Relaxed structures from a DFT study of these cases:
- a 2-atom Pd cluster on bare ZrN(100)
- a single Pd adatom on bare ZrN(100)
- a 3-atom Pd cluster on bare ZrN(100)
- a 4-atom Pd cluster on bare ZrN(100)
- a 5-atom Pd cluster on bare ZrN(100)
- a 6-atom Pd cluster on bare ZrN(100)

They can include metastable forms and reference structures, such as a clean host or a free molecule. Learned potentials proposed many of the starting structures, and made any amorphous part.

A slab (N52Pd5Zr52), relaxed in r2SCAN+rVV10 with the first 52 atoms held:
109
Lattice="11.6696 0 0 0 11.6696 0 0 0 25.4" pbc="T T F"
N 0 0 2
Zr 2.244 0.449 2
N 4.488 0.898 2
Zr 6.732 1.346 2
N 8.977 1.795 2
Zr 11.221 2.244 2
N 1.795 2.693 2
Zr 4.04 3.142 2
N 6.284 3.591 2
Zr 8.528 4.04 2
N 10.772 4.488 2
Zr 1.346 4.937 2
N 3.591 5.386 2
Zr 5.835 5.835 2
N 8.079 6.284 2
Zr 10.323 6.732 2
N 0.898 7.181 2
Zr 3.142 7.63 2
N 5.386 8.079 2
Zr 7.63 8.528 2
N 9.874 8.977 2
Zr 0.449 9.425 2
N 2.693 9.874 2
Zr 4.937 10.323 2
N 7.181 10.772 2
Zr 9.425 11.221 2
Zr 0 0 4.289
N 2.244 0.449 4.289
Zr 4.488 0.898 4.289
N 6.732 1.346 4.289
Zr 8.977 1.795 4.289
N 11.221 2.244 4.289
Zr 1.795 2.693 4.289
N 4.04 3.142 4.289
Zr 6.284 3.591 4.289
N 8.528 4.04 4.289
Zr 10.772 4.488 4.289
N 1.346 4.937 4.289
Zr 3.591 5.386 4.289
N 5.835 5.835 4.289
Zr 8.079 6.284 4.289
N 10.323 6.732 4.289
Zr 0.898 7.181 4.289
N 3.142 7.63 4.289
Zr 5.386 8.079 4.289
N 7.63 8.528 4.289
Zr 9.874 8.977 4.289
N 0.449 9.425 4.289
Zr 2.693 9.874 4.289
N 4.937 10.323 4.289
Zr 7.181 10.772 4.289
N 9.425 11.221 4.289
Zr 8.526 4.042 6.545
Zr 5.838 5.837 6.545
Zr 10.32 6.731 6.545
Zr 7.632 8.525 6.545
N 11.666 -0.001 6.604
Zr 2.244 0.449 6.579
N 4.492 0.898 6.604
Zr 6.732 1.347 6.564
Zr 11.223 2.242 6.575
N 1.795 2.697 6.604
Zr 4.037 3.139 6.575
Zr 1.346 4.937 6.565
Zr 3.142 7.63 6.564
Zr 0.451 9.428 6.574
N 2.693 9.871 6.604
Zr 4.935 10.325 6.574
Zr 9.425 11.22 6.564
N 8.975 1.799 6.653
N 6.285 3.593 6.674
N 10.77 4.49 6.674
N 3.595 5.388 6.653
N 8.079 6.284 6.66
N 0.894 7.179 6.653
N 5.388 8.077 6.675
N 9.873 8.975 6.675
N 7.183 10.768 6.653
N 8.54 3.988 8.734
N 5.784 5.822 8.734
N 10.374 6.744 8.734
N 7.618 8.579 8.734
Zr 0.014 0.011 8.778
Zr 4.474 0.887 8.778
Zr 8.986 1.779 8.831
Zr 1.806 2.679 8.778
Zr 3.575 5.377 8.832
Zr 0.913 7.19 8.831
Zr 2.683 9.888 8.778
Zr 7.172 10.788 8.832
N 2.244 0.449 8.938
N 6.728 1.345 8.905
N 11.226 2.247 8.915
N 4.042 3.136 8.915
Zr 6.255 3.547 8.879
Zr 10.815 4.46 8.879
N 1.348 4.933 8.905
Zr 8.079 6.284 8.895
N 3.14 7.635 8.905
Zr 5.343 8.108 8.879
Zr 9.903 9.02 8.88
N 0.446 9.431 8.914
N 4.932 10.32 8.915
N 9.43 11.222 8.905
Pd 8.468 4.332 10.794
Pd 6.126 5.895 10.793
Pd 10.032 6.676 10.794
Pd 7.688 8.238 10.793
Pd 8.078 6.285 12.568

A slab (N52Pd5Zr52), relaxed in RPBE with the first 52 atoms held:
109
Lattice="11.6696 0 0 0 11.6696 0 0 0 25.4" pbc="T T F"
N 0 0 2
Zr 2.244 0.449 2
N 4.488 0.898 2
Zr 6.732 1.346 2
N 8.977 1.795 2
Zr 11.221 2.244 2
N 1.795 2.693 2
Zr 4.04 3.142 2
N 6.284 3.591 2
Zr 8.528 4.04 2
N 10.772 4.488 2
Zr 1.346 4.937 2
N 3.591 5.386 2
Zr 5.835 5.835 2
N 8.079 6.284 2
Zr 10.323 6.732 2
N 0.898 7.181 2
Zr 3.142 7.63 2
N 5.386 8.079 2
Zr 7.63 8.528 2
N 9.874 8.977 2
Zr 0.449 9.425 2
N 2.693 9.874 2
Zr 4.937 10.323 2
N 7.181 10.772 2
Zr 9.425 11.221 2
Zr 0 0 4.289
N 2.244 0.449 4.289
Zr 4.488 0.898 4.289
N 6.732 1.346 4.289
Zr 8.977 1.795 4.289
N 11.221 2.244 4.289
Zr 1.795 2.693 4.289
N 4.04 3.142 4.289
Zr 6.284 3.591 4.289
N 8.528 4.04 4.289
Zr 10.772 4.488 4.289
N 1.346 4.937 4.289
Zr 3.591 5.386 4.289
N 5.835 5.835 4.289
Zr 8.079 6.284 4.289
N 10.323 6.732 4.289
Zr 0.898 7.181 4.289
N 3.142 7.63 4.289
Zr 5.386 8.079 4.289
N 7.63 8.528 4.289
Zr 9.874 8.977 4.289
N 0.449 9.425 4.289
Zr 2.693 9.874 4.289
N 4.937 10.323 4.289
Zr 7.181 10.772 4.289
N 9.425 11.221 4.289
Zr 2.228 0.426 6.6
N 4.478 0.893 6.639
Zr 6.736 1.35 6.628
N 8.985 1.787 6.646
Zr 11.224 2.225 6.619
Zr 4.041 3.142 6.623
N 6.283 3.594 6.626
Zr 8.531 4.04 6.625
Zr 1.34 4.951 6.604
Zr 5.83 5.833 6.62
N 8.085 6.288 6.644
Zr 10.334 6.749 6.591
Zr 3.117 7.641 6.597
Zr 7.644 8.534 6.606
Zr 0.448 9.43 6.583
Zr 4.928 10.32 6.606
Zr 9.454 11.21 6.607
N 1.794 2.687 6.676
N 10.779 4.491 6.709
N 3.581 5.394 6.701
N 0.894 7.178 6.69
N 5.38 8.079 6.684
N 9.875 8.978 6.721
N 2.694 9.876 6.714
N 7.19 10.772 6.661
N 0.001 11.664 6.733
N 0.452 9.404 8.72
Zr 4.51 0.91 8.832
Zr 8.968 1.804 8.843
Zr 6.292 3.587 8.834
N 1.368 4.877 8.849
Zr 8.068 6.273 8.833
N 3.189 7.628 8.816
Zr 7.182 10.786 8.847
N 2.255 0.467 8.923
Zr 1.8 2.671 8.868
Zr 10.754 4.487 8.923
Zr 3.607 5.366 8.928
N 10.288 6.731 8.869
Zr 5.405 8.084 8.882
N 9.393 11.249 8.889
N 6.742 1.341 9.017
N 11.229 2.216 8.977
N 4.035 3.142 9.005
N 8.54 4.046 9.021
N 5.828 5.84 8.996
N 7.638 8.53 8.979
N 4.943 10.327 8.959
Zr 0.852 7.218 9.062
Zr 9.883 8.967 9.059
Zr 2.698 9.895 9.057
Zr 0.008 11.607 9.099
Pd 2.844 7.768 10.948
Pd 1.101 5.396 11.009
Pd 10.46 10.321 11.319
Pd 1.522 10.316 11.444
Pd 0.153 7.933 11.593

A slab (N52Pd5Zr52), relaxed in PBEsol with the first 52 atoms held:
109
Lattice="11.6696 0 0 0 11.6696 0 0 0 25.4" pbc="T T F"
N 0 0 2
Zr 2.244 0.449 2
N 4.488 0.898 2
Zr 6.732 1.346 2
N 8.977 1.795 2
Zr 11.221 2.244 2
N 1.795 2.693 2
Zr 4.04 3.142 2
N 6.284 3.591 2
Zr 8.528 4.04 2
N 10.772 4.488 2
Zr 1.346 4.937 2
N 3.591 5.386 2
Zr 5.835 5.835 2
N 8.079 6.284 2
Zr 10.323 6.732 2
N 0.898 7.181 2
Zr 3.142 7.63 2
N 5.386 8.079 2
Zr 7.63 8.528 2
N 9.874 8.977 2
Zr 0.449 9.425 2
N 2.693 9.874 2
Zr 4.937 10.323 2
N 7.181 10.772 2
Zr 9.425 11.221 2
Zr 0 0 4.289
N 2.244 0.449 4.289
Zr 4.488 0.898 4.289
N 6.732 1.346 4.289
Zr 8.977 1.795 4.289
N 11.221 2.244 4.289
Zr 1.795 2.693 4.289
N 4.04 3.142 4.289
Zr 6.284 3.591 4.289
N 8.528 4.04 4.289
Zr 10.772 4.488 4.289
N 1.346 4.937 4.289
Zr 3.591 5.386 4.289
N 5.835 5.835 4.289
Zr 8.079 6.284 4.289
N 10.323 6.732 4.289
Zr 0.898 7.181 4.289
N 3.142 7.63 4.289
Zr 5.386 8.079 4.289
N 7.63 8.528 4.289
Zr 9.874 8.977 4.289
N 0.449 9.425 4.289
Zr 2.693 9.874 4.289
N 4.937 10.323 4.289
Zr 7.181 10.772 4.289
N 9.425 11.221 4.289
Zr 2.23 0.431 6.543
Zr 10.329 6.741 6.525
Zr 3.121 7.637 6.543
Zr 7.64 8.535 6.544
Zr 0.447 9.44 6.512
Zr 4.935 10.322 6.546
N 4.483 0.896 6.582
Zr 6.739 1.348 6.56
N 8.985 1.789 6.592
Zr 11.225 2.226 6.56
N 1.795 2.688 6.612
Zr 4.039 3.144 6.559
N 6.284 3.591 6.574
Zr 8.531 4.035 6.559
N 10.778 4.489 6.636
Zr 1.342 4.946 6.555
N 3.582 5.392 6.639
Zr 5.827 5.831 6.555
N 8.08 6.284 6.583
N 0.891 7.18 6.611
N 5.383 8.079 6.616
N 9.872 8.976 6.643
N 2.697 9.877 6.64
N 7.191 10.772 6.598
Zr 9.451 11.213 6.558
N 0.003 11.665 6.665
N 0.453 9.397 8.607
Zr 4.508 0.91 8.73
Zr 8.97 1.8 8.747
Zr 6.292 3.586 8.732
Zr 8.068 6.271 8.728
N 3.213 7.627 8.724
Zr 7.186 10.786 8.746
N 2.268 0.471 8.832
Zr 1.802 2.669 8.767
Zr 10.748 4.488 8.804
N 1.368 4.859 8.763
Zr 3.61 5.366 8.819
N 10.273 6.723 8.767
Zr 5.407 8.085 8.77
N 4.946 10.327 8.846
N 9.387 11.256 8.834
N 6.743 1.343 8.888
N 11.229 2.222 8.857
N 4.04 3.144 8.882
N 8.537 4.041 8.893
N 5.824 5.838 8.877
Zr 0.833 7.242 8.873
N 7.634 8.522 8.853
Zr 9.876 8.944 8.896
Zr 2.708 9.903 8.894
Zr 0.018 11.611 8.941
Pd 2.724 7.821 10.738
Pd 1.12 5.485 10.772
Pd 10.417 10.335 11.02
Pd 1.394 10.29 11.168
Pd 0.103 7.978 11.333

A slab (N52Pd5Zr52), relaxed in RPBE with the first 52 atoms held:
109
Lattice="11.6696 0 0 0 11.6696 0 0 0 25.4" pbc="T T F"
N 0 0 2
Zr 2.244 0.449 2
N 4.488 0.898 2
Zr 6.732 1.346 2
N 8.977 1.795 2
Zr 11.221 2.244 2
N 1.795 2.693 2
Zr 4.04 3.142 2
N 6.284 3.591 2
Zr 8.528 4.04 2
N 10.772 4.488 2
Zr 1.346 4.937 2
N 3.591 5.386 2
Zr 5.835 5.835 2
N 8.079 6.284 2
Zr 10.323 6.732 2
N 0.898 7.181 2
Zr 3.142 7.63 2
N 5.386 8.079 2
Zr 7.63 8.528 2
N 9.874 8.977 2
Zr 0.449 9.425 2
N 2.693 9.874 2
Zr 4.937 10.323 2
N 7.181 10.772 2
Zr 9.425 11.221 2
Zr 0 0 4.289
N 2.244 0.449 4.289
Zr 4.488 0.898 4.289
N 6.732 1.346 4.289
Zr 8.977 1.795 4.289
N 11.221 2.244 4.289
Zr 1.795 2.693 4.289
N 4.04 3.142 4.289
Zr 6.284 3.591 4.289
N 8.528 4.04 4.289
Zr 10.772 4.488 4.289
N 1.346 4.937 4.289
Zr 3.591 5.386 4.289
N 5.835 5.835 4.289
Zr 8.079 6.284 4.289
N 10.323 6.732 4.289
Zr 0.898 7.181 4.289
N 3.142 7.63 4.289
Zr 5.386 8.079 4.289
N 7.63 8.528 4.289
Zr 9.874 8.977 4.289
N 0.449 9.425 4.289
Zr 2.693 9.874 4.289
N 4.937 10.323 4.289
Zr 7.181 10.772 4.289
N 9.425 11.221 4.289
N 11.666 0 6.63
Zr 2.244 0.449 6.617
N 4.491 0.898 6.629
Zr 6.732 1.347 6.604
Zr 11.224 2.242 6.616
N 1.795 2.696 6.629
Zr 4.037 3.139 6.615
Zr 8.527 4.043 6.585
Zr 1.346 4.937 6.604
Zr 5.838 5.836 6.585
Zr 10.32 6.731 6.585
Zr 3.142 7.63 6.604
Zr 7.631 8.525 6.585
Zr 0.451 9.428 6.615
N 2.693 9.871 6.63
Zr 4.934 10.325 6.615
Zr 9.426 11.22 6.604
N 8.975 1.801 6.68
N 6.287 3.594 6.704
N 10.768 4.492 6.704
N 3.596 5.388 6.68
N 8.079 6.284 6.701
N 0.892 7.179 6.68
N 5.389 8.076 6.704
N 9.871 8.973 6.704
N 7.183 10.766 6.68
Zr 0.014 0.011 8.831
Zr 4.474 0.887 8.831
Zr 1.806 2.679 8.831
N 8.538 3.995 8.813
N 5.791 5.825 8.813
N 10.367 6.742 8.813
N 7.62 8.572 8.813
Zr 2.683 9.889 8.831
Zr 8.987 1.776 8.884
Zr 6.254 3.545 8.932
Zr 10.817 4.458 8.932
Zr 3.572 5.375 8.884
Zr 0.917 7.192 8.884
Zr 5.341 8.109 8.932
Zr 9.904 9.022 8.932
Zr 7.17 10.791 8.884
N 2.244 0.449 9.013
N 6.727 1.343 8.986
N 11.228 2.243 8.995
N 4.039 3.135 8.995
N 1.351 4.932 8.986
Zr 8.079 6.284 8.977
N 3.138 7.636 8.986
N 0.45 9.432 8.994
N 4.93 10.324 8.994
N 9.431 11.225 8.986
Pd 8.476 4.298 10.916
Pd 6.093 5.887 10.916
Pd 10.064 6.681 10.916
Pd 7.681 8.27 10.916
Pd 8.08 6.283 12.759

A slab (N52Pd5Zr52), relaxed in PBEsol with the first 52 atoms held:
109
Lattice="11.6696 0 0 0 11.6696 0 0 0 25.4" pbc="T T F"
N 0 0 2
Zr 2.244 0.449 2
N 4.488 0.898 2
Zr 6.732 1.346 2
N 8.977 1.795 2
Zr 11.221 2.244 2
N 1.795 2.693 2
Zr 4.04 3.142 2
N 6.284 3.591 2
Zr 8.528 4.04 2
N 10.772 4.488 2
Zr 1.346 4.937 2
N 3.591 5.386 2
Zr 5.835 5.835 2
N 8.079 6.284 2
Zr 10.323 6.732 2
N 0.898 7.181 2
Zr 3.142 7.63 2
N 5.386 8.079 2
Zr 7.63 8.528 2
N 9.874 8.977 2
Zr 0.449 9.425 2
N 2.693 9.874 2
Zr 4.937 10.323 2
N 7.181 10.772 2
Zr 9.425 11.221 2
Zr 0 0 4.289
N 2.244 0.449 4.289
Zr 4.488 0.898 4.289
N 6.732 1.346 4.289
Zr 8.977 1.795 4.289
N 11.221 2.244 4.289
Zr 1.795 2.693 4.289
N 4.04 3.142 4.289
Zr 6.284 3.591 4.289
N 8.528 4.04 4.289
Zr 10.772 4.488 4.289
N 1.346 4.937 4.289
Zr 3.591 5.386 4.289
N 5.835 5.835 4.289
Zr 8.079 6.284 4.289
N 10.323 6.732 4.289
Zr 0.898 7.181 4.289
N 3.142 7.63 4.289
Zr 5.386 8.079 4.289
N 7.63 8.528 4.289
Zr 9.874 8.977 4.289
N 0.449 9.425 4.289
Zr 2.693 9.874 4.289
N 4.937 10.323 4.289
Zr 7.181 10.772 4.289
N 9.425 11.221 4.289
Zr 6.732 1.347 6.544
Zr 8.527 4.04 6.53
Zr 1.346 4.937 6.544
Zr 5.835 5.836 6.53
Zr 10.323 6.732 6.53
Zr 3.142 7.63 6.544
Zr 7.631 8.528 6.53
Zr 9.426 11.22 6.544
N 11.668 -0.001 6.575
Zr 2.244 0.449 6.552
N 4.49 0.898 6.574
N 8.975 1.799 6.615
Zr 11.223 2.241 6.552
N 1.795 2.695 6.574
Zr 4.037 3.139 6.552
N 6.285 3.593 6.634
N 10.77 4.489 6.634
N 3.595 5.388 6.615
N 8.079 6.284 6.618
N 0.894 7.18 6.615
N 5.388 8.078 6.634
N 9.873 8.975 6.634
Zr 0.452 9.428 6.551
N 2.694 9.872 6.574
Zr 4.935 10.326 6.552
N 7.183 10.768 6.615
Zr 0.014 0.01 8.729
Zr 4.474 0.887 8.729
Zr 1.806 2.679 8.729
N 8.54 3.979 8.709
N 5.774 5.822 8.709
N 10.384 6.745 8.709
N 7.617 8.589 8.709
Zr 2.683 9.888 8.729
Zr 8.987 1.775 8.774
Zr 6.251 3.542 8.815
Zr 10.82 4.456 8.816
Zr 3.571 5.376 8.774
Zr 8.079 6.284 8.817
Zr 0.918 7.191 8.774
Zr 5.338 8.112 8.816
Zr 9.907 9.025 8.816
Zr 7.171 10.792 8.774
N 2.244 0.449 8.888
N 6.726 1.343 8.87
N 11.229 2.241 8.874
N 4.037 3.133 8.874
N 1.35 4.93 8.87
N 3.139 7.637 8.87
N 0.452 9.434 8.874
N 4.929 10.326 8.874
N 9.433 11.224 8.87
Pd 8.467 4.354 10.72
Pd 6.149 5.897 10.72
Pd 10.01 6.671 10.72
Pd 7.692 8.215 10.72
Pd 8.079 6.284 12.502

A slab (N52Pd6Zr52), relaxed in r2SCAN+rVV10 with the first 52 atoms held:
110
Lattice="11.6696 0 0 0 11.6696 0 0 0 25.4" pbc="T T F"
N 0 0 2
Zr 2.244 0.449 2
N 4.488 0.898 2
Zr 6.732 1.346 2
N 8.977 1.795 2
Zr 11.221 2.244 2
N 1.795 2.693 2
Zr 4.04 3.142 2
N 6.284 3.591 2
Zr 8.528 4.04 2
N 10.772 4.488 2
Zr 1.346 4.937 2
N 3.591 5.386 2
Zr 5.835 5.835 2
N 8.079 6.284 2
Zr 10.323 6.732 2
N 0.898 7.181 2
Zr 3.142 7.63 2
N 5.386 8.079 2
Zr 7.63 8.528 2
N 9.874 8.977 2
Zr 0.449 9.425 2
N 2.693 9.874 2
Zr 4.937 10.323 2
N 7.181 10.772 2
Zr 9.425 11.221 2
Zr 0 0 4.289
N 2.244 0.449 4.289
Zr 4.488 0.898 4.289
N 6.732 1.346 4.289
Zr 8.977 1.795 4.289
N 11.221 2.244 4.289
Zr 1.795 2.693 4.289
N 4.04 3.142 4.289
Zr 6.284 3.591 4.289
N 8.528 4.04 4.289
Zr 10.772 4.488 4.289
N 1.346 4.937 4.289
Zr 3.591 5.386 4.289
N 5.835 5.835 4.289
Zr 8.079 6.284 4.289
N 10.323 6.732 4.289
Zr 0.898 7.181 4.289
N 3.142 7.63 4.289
Zr 5.386 8.079 4.289
N 7.63 8.528 4.289
Zr 9.874 8.977 4.289
N 0.449 9.425 4.289
Zr 2.693 9.874 4.289
N 4.937 10.323 4.289
Zr 7.181 10.772 4.289
N 9.425 11.221 4.289
Zr 3.143 7.624 6.547
Zr 0.471 9.416 6.549
Zr 4.922 10.304 6.546
Zr 2.255 0.434 6.576
Zr 6.725 1.346 6.575
N 8.974 1.785 6.602
Zr 11.22 2.244 6.582
Zr 4.032 3.167 6.585
N 6.272 3.598 6.624
Zr 8.523 4.033 6.594
N 10.787 4.494 6.619
Zr 1.37 4.963 6.564
Zr 5.8 5.847 6.565
N 8.07 6.286 6.633
Zr 10.334 6.734 6.558
Zr 7.619 8.525 6.554
Zr 9.437 11.222 6.565
N 4.484 0.899 6.697
N 1.794 2.7 6.661
N 3.589 5.396 6.716
N 0.894 7.175 6.671
N 5.391 8.076 6.671
N 9.877 8.976 6.662
N 2.693 9.876 6.662
N 7.179 10.772 6.656
N 0.011 11.664 6.69
N 3.135 7.669 8.664
N 0.407 9.404 8.701
N 4.979 10.334 8.702
N 2.23 0.522 8.777
Zr 8.971 1.812 8.777
Zr 1.792 2.72 8.831
Zr 6.294 3.596 8.792
Zr 10.744 4.473 8.784
N 1.332 4.91 8.831
N 5.86 5.816 8.835
Zr 8.084 6.262 8.79
Zr 9.86 8.966 8.847
Zr 7.201 10.784 8.841
Zr 11.657 0.017 8.911
Zr 4.498 0.906 8.918
N 6.72 1.354 8.905
N 11.23 2.237 8.922
N 4.033 3.163 8.907
N 10.312 6.725 8.864
N 7.648 8.523 8.858
N 9.425 11.218 8.892
N 8.517 4.046 8.951
Zr 0.874 7.156 8.996
Zr 5.418 8.073 8.992
Zr 2.709 9.796 9.007
Zr 3.577 5.49 9.07
Pd 0.477 9.406 10.772
Pd 4.92 10.27 10.776
Pd 2.359 11.579 10.889
Pd 1.976 6.566 11.255
Pd 4.638 7.119 11.258
Pd 2.853 9.027 11.74

A slab (N52Pd6Zr52), relaxed in r2SCAN+rVV10 with the first 52 atoms held:
110
Lattice="11.6696 0 0 0 11.6696 0 0 0 25.4" pbc="T T F"
N 0 0 2
Zr 2.244 0.449 2
N 4.488 0.898 2
Zr 6.732 1.346 2
N 8.977 1.795 2
Zr 11.221 2.244 2
N 1.795 2.693 2
Zr 4.04 3.142 2
N 6.284 3.591 2
Zr 8.528 4.04 2
N 10.772 4.488 2
Zr 1.346 4.937 2
N 3.591 5.386 2
Zr 5.835 5.835 2
N 8.079 6.284 2
Zr 10.323 6.732 2
N 0.898 7.181 2
Zr 3.142 7.63 2
N 5.386 8.079 2
Zr 7.63 8.528 2
N 9.874 8.977 2
Zr 0.449 9.425 2
N 2.693 9.874 2
Zr 4.937 10.323 2
N 7.181 10.772 2
Zr 9.425 11.221 2
Zr 0 0 4.289
N 2.244 0.449 4.289
Zr 4.488 0.898 4.289
N 6.732 1.346 4.289
Zr 8.977 1.795 4.289
N 11.221 2.244 4.289
Zr 1.795 2.693 4.289
N 4.04 3.142 4.289
Zr 6.284 3.591 4.289
N 8.528 4.04 4.289
Zr 10.772 4.488 4.289
N 1.346 4.937 4.289
Zr 3.591 5.386 4.289
N 5.835 5.835 4.289
Zr 8.079 6.284 4.289
N 10.323 6.732 4.289
Zr 0.898 7.181 4.289
N 3.142 7.63 4.289
Zr 5.386 8.079 4.289
N 7.63 8.528 4.289
Zr 9.874 8.977 4.289
N 0.449 9.425 4.289
Zr 2.693 9.874 4.289
N 4.937 10.323 4.289
Zr 7.181 10.772 4.289
N 9.425 11.221 4.289
Zr 2.254 0.443 6.532
Zr 6.717 1.337 6.575
Zr 11.239 2.233 6.552
N 1.801 2.695 6.648
Zr 4.03 3.119 6.555
N 6.281 3.584 6.627
Zr 8.534 4.038 6.574
Zr 1.352 4.922 6.562
Zr 5.834 5.833 6.592
N 8.082 6.278 6.598
Zr 10.32 6.737 6.576
Zr 3.14 7.648 6.577
N 5.378 8.091 6.622
Zr 7.625 8.522 6.589
Zr 0.46 9.447 6.553
Zr 4.909 10.338 6.565
Zr 9.437 11.235 6.561
N 4.488 0.895 6.701
N 8.975 1.795 6.692
N 10.777 4.488 6.681
N 3.584 5.38 6.677
N 0.897 7.188 6.654
N 9.88 8.988 6.671
N 2.694 9.876 6.699
N 7.173 10.769 6.652
N -0.001 11.665 6.65
N 2.223 0.464 8.65
N 11.188 2.266 8.707
N 4.072 3.145 8.797
Zr 6.285 3.598 8.788
N 1.325 5.012 8.761
Zr 8.065 6.287 8.78
Zr 0.904 7.205 8.823
Zr 5.39 8.06 8.791
N 0.465 9.401 8.794
N 4.97 10.298 8.812
Zr 7.16 10.761 8.827
N 9.348 11.208 8.762
N 6.719 1.343 8.903
Zr 8.975 1.802 8.908
N 8.536 4.023 8.907
Zr 10.764 4.506 8.892
Zr 3.606 5.381 8.866
N 5.817 5.825 8.95
N 10.332 6.743 8.92
N 3.134 7.646 8.9
N 7.625 8.538 8.927
Zr 9.856 8.966 8.857
Zr 4.436 0.896 9.028
Zr 1.828 2.652 8.977
Zr 2.688 9.929 9.027
Zr 0.053 11.65 8.98
Pd 11.39 2.141 10.814
Pd 1.494 4.461 10.847
Pd 9.912 11.309 10.85
Pd 3.612 11.212 11.23
Pd 2.421 1.958 11.424
Pd 0.922 11.389 11.428

A slab (N52Pd6Zr52), relaxed in r2SCAN+rVV10 with the first 52 atoms held:
110
Lattice="11.6696 0 0 0 11.6696 0 0 0 25.4" pbc="T T F"
N 0 0 2
Zr 2.244 0.449 2
N 4.488 0.898 2
Zr 6.732 1.346 2
N 8.977 1.795 2
Zr 11.221 2.244 2
N 1.795 2.693 2
Zr 4.04 3.142 2
N 6.284 3.591 2
Zr 8.528 4.04 2
N 10.772 4.488 2
Zr 1.346 4.937 2
N 3.591 5.386 2
Zr 5.835 5.835 2
N 8.079 6.284 2
Zr 10.323 6.732 2
N 0.898 7.181 2
Zr 3.142 7.63 2
N 5.386 8.079 2
Zr 7.63 8.528 2
N 9.874 8.977 2
Zr 0.449 9.425 2
N 2.693 9.874 2
Zr 4.937 10.323 2
N 7.181 10.772 2
Zr 9.425 11.221 2
Zr 0 0 4.289
N 2.244 0.449 4.289
Zr 4.488 0.898 4.289
N 6.732 1.346 4.289
Zr 8.977 1.795 4.289
N 11.221 2.244 4.289
Zr 1.795 2.693 4.289
N 4.04 3.142 4.289
Zr 6.284 3.591 4.289
N 8.528 4.04 4.289
Zr 10.772 4.488 4.289
N 1.346 4.937 4.289
Zr 3.591 5.386 4.289
N 5.835 5.835 4.289
Zr 8.079 6.284 4.289
N 10.323 6.732 4.289
Zr 0.898 7.181 4.289
N 3.142 7.63 4.289
Zr 5.386 8.079 4.289
N 7.63 8.528 4.289
Zr 9.874 8.977 4.289
N 0.449 9.425 4.289
Zr 2.693 9.874 4.289
N 4.937 10.323 4.289
Zr 7.181 10.772 4.289
N 9.425 11.221 4.289
Zr 8.532 4.046 6.539
Zr 5.831 5.836 6.548
Zr 10.335 6.725 6.546
Zr 7.632 8.522 6.543
N 11.665 0 6.607
Zr 2.247 0.446 6.582
N 4.492 0.902 6.6
Zr 6.729 1.349 6.565
Zr 11.222 2.246 6.569
N 1.794 2.701 6.626
Zr 4.04 3.14 6.574
Zr 1.335 4.951 6.559
Zr 3.135 7.621 6.564
Zr 0.45 9.424 6.565
N 2.692 9.865 6.604
Zr 4.933 10.329 6.58
N 7.183 10.768 6.648
Zr 9.425 11.221 6.562
N 8.975 1.8 6.656
N 6.288 3.594 6.685
N 10.776 4.486 6.687
N 3.587 5.384 6.681
N 8.077 6.284 6.656
N 0.899 7.182 6.687
N 5.384 8.077 6.68
N 9.87 8.977 6.675
N 8.554 3.99 8.735
N 5.778 5.827 8.734
N 10.332 6.769 8.714
N 7.611 8.586 8.736
Zr 0.013 -0.001 8.776
Zr 4.479 0.884 8.778
Zr 8.986 1.777 8.83
Zr 1.812 2.658 8.8
N 1.404 4.878 8.771
Zr 2.689 9.899 8.778
Zr 7.17 10.792 8.825
N 2.242 0.445 8.947
N 6.731 1.348 8.906
N 11.225 2.246 8.888
N 4.044 3.142 8.907
Zr 6.267 3.554 8.89
Zr 10.781 4.459 8.946
Zr 3.584 5.374 8.889
Zr 8.09 6.287 8.896
Zr 0.889 7.229 8.922
N 3.136 7.636 8.876
Zr 5.351 8.11 8.881
Zr 9.885 9.005 8.884
N 0.444 9.421 8.91
N 4.934 10.317 8.926
N 9.428 11.227 8.902
Pd 8.47 4.331 10.793
Pd 0.9 5.293 10.845
Pd 6.121 5.902 10.794
Pd 7.742 8.197 10.79
Pd 10.133 6.626 10.854
Pd 8.077 6.253 12.556
